Simulation summary

1. CdHgZn₆Te₈ in P3m1: PET-MAD-S 1.6 (machine-learned potential) (remark: without LO-TO splitting) ω_max(Γ) 199 cm⁻¹